orthorhombic Co2Ni2PdSi10 (Imm2, no. 44); revTPSS (remark: doubtful: it includes the strain energy of another functional's geometry); energy relative to the composition-weighted average of Co2Ni3Si10 and Co2Pd3Si10 in their Immm forms: 9.324 meV/atom